Computed values

polar dissociation of an isolated SiCl2(OH2) molecule to SiCl2⁻ and H2O⁺ by electron impact | PBE0-D3(BJ)//ωB97X-D3(BJ) (remark: not checked against measurements) | thermochemical threshold at 0 K: 11.60 eV
bare amorphous InGaZnO4 substrate, surface Ga atom (bonded to 3 O, and to Cl of the adsorbate; 1.1 Å below the adsorbate-free surface's top heavy atom) beside reacted SiHCl3 (split into Cl2HSi (on O and Zn) and Cl (on Ga)), coverage 0.86 per nm² | PBEsol ΔSCF on r²SCAN+rVV10 geometries (remark: its lab check passed, but had no case like this; one small patch, and a learned potential made the glass; its calibration, in a metal, may not carry over; other products may be lower) | E_B(Ga 2p3/2) (adsorbate-free surface E_vac = 0, calibrated to one experimental line): 1123.48 eV
gas-phase reaction Rh(thd)(cod) + H2 → RhH(cod) + Hthd, cod: 1,5-cyclooctadiene, thd: 2,2,6,6-tetramethyl-3,5-heptanedionato | r²SCAN-D4//PBE0-D3(BJ) (remark: not checked against measurements; the saddle lies below the separated products; oxidative addition wasn't searched) | enthalpy of activation, ΔH‡, at T = 298 K for a single step, with separated reactants as the zero of enthalpy: 105.1 kJ mol⁻¹
adsorbed layer of iodine atoms on the Si termination of hexagonal-phase MoSi2(10-11), 1.07 nm² cell | rev-vdW-DF2 (remark: the surface itself rearranges) | work function at an adsorbate density of 0.9 nm⁻²: 4.85 eV | mean atoms-in-molecules (Bader) net charge per adsorbate at 0.9 per square nanometre: -0.37 e | work function at an adsorbate density of 1.9 nm⁻²: 4.66 eV | mean atoms-in-molecules (Bader) net charge per adsorbate at 1.9 per square nanometre: -0.38 e | work function at an adsorbate density of 2.8 nm⁻²: 4.54 eV | mean atoms-in-molecules (Bader) net charge per adsorbate at 2.8 per square nanometre: -0.38 e
amorphous mixed oxide of indium, gallium and zinc in the atomic proportions 2:1:2, Zn atom (bonded to 4 O; 3.97 Å from the defect) at an O vacancy (charge 0; the missing O was bonded to 1 In, 1 Ga and 1 Zn; nearest metals Ga at 1.6 Å, Zn at 1.6 Å, In at 2.0 Å, In at 3.5 Å and Ga at 3.6 Å) | LAK on r²SCAN geometries (remark: such values missed their lab check; a learned potential made the glass) | ⁶⁷Zn quadrupolar coupling constant C_Q: 15.5 MHz
amorphous In-Ga oxide (In:Ga = 1:1), In atom (bonded to 5 O at 2.02 to 2.25 Å), defect-free, quenched sample 2 | DFT (r2SCAN) (remark: such values missed their lab check, which had only other elements; a learned potential made the glass; the sign means little, as η is near 1) | QCC C_Q for In-115: 337 MHz | EFG asymmetry parameter η: 0.94
GaN, nitrogen–gallium divacancy (Va(N)–Va(Ga)), net spin 1 μB at charge -1 and 0 μB at charge -2 | hybrid DFT (HSE06) | configuration coordinate displacement ΔQ for the -1/-2 transition: 1.71 amu^½ Å | maximum displacement of any atom between the q = -1 and q = -2 geometries: 0.11 Å
gas-phase reaction Si(CH3)3(OC(CF3)(CHC(CF3)(O))) → Si(CH3)2(OC(CF3)(CHC(CF3)(O))) + CH3 | a collision-limit estimate on CCSD(T)//PBE0-D3(BJ) with Lindemann falloff (remark: not checked against measurements) | log10 of an upper bound on the rate constant in s⁻¹ at 300 °C, in 100 Pa of N2: 3.9
OH-covered monoclinic HfO2(-111) (2.3 terminal OH nm⁻², 2.3 bridging OH nm⁻²), band of the O-H stretch of hydrogen-bonded OH bonded to two Hf (the 2nd highest in wavenumber of 3 such; one mode per cell) at the reacting site after the step (O)2HfCl2* + H2O → (O)2HfCl(OH)* + HCl (earlier: HfCl4 binds at O-H and loses Cl as HCl, then the grafted group loses Cl as HCl to another O-H), 1.3 nm² cell | DFT-PBEsol (remark: not checked against measurements; the product may have lower forms; rough, from few k-points) | infrared intensity per cell, sum of the two in-plane polarizations: 2100 km/mol
W(CF3)Cl4⁻ + Cl dissociation channel of electron attachment to an isolated W(CF3)Cl5 molecule | B2GP-PLYP-D3(BJ)//ωB97X-D3(BJ) (remark: not checked against measurements) | thermochemical threshold at 0 K: -1.25 eV
monoclinic ZrO2 [#14], Ge on the Zr site (Ge(Zr)), charge +1, spin 1/2, about C1 symmetry, nucleus: O with 3 Zr at 2.06 to 2.15 Å, 2.62 Å from the atom with the most spin | hybrid DFT (HSE06) | oxygen-17 hyperfine interaction tensor eigenvalue closest to zero: 1.17 MHz | ¹⁷O principal hyperfine coupling constant (middle by magnitude): 1.44 MHz | oxygen-17 hyperfine interaction tensor eigenvalue farthest from zero: -35.7 MHz | core spin-polarisation contribution to A_iso(¹⁷O): 10.4 MHz
cleavage of the Si–O bond of the borosilicate glass model cluster SiF3-OB(OH)3⁻ by aqueous HF, 3 further explicit waters, etchant at 1 mol/L, associative path | ωB97M-V/SMD//B3LYP-D4 (remark: this method missed its lab check) | gas-phase electronic component of the free-energy barrier at 25 °C: 22.8 kJ mol⁻¹ | contribution of implicit solvation to the free energy of activation at 25 °C: 2.0 kJ mol⁻¹ | ΔZPVE term in ΔG‡ (25 °C): -3.5 kJ mol⁻¹ | thermal enthalpy part of the Gibbs energy barrier at 25 °C: -1.2 kJ mol⁻¹ | entropic contribution (−TΔS‡) to the Gibbs free energy of activation at 25 °C: 3.4 kJ mol⁻¹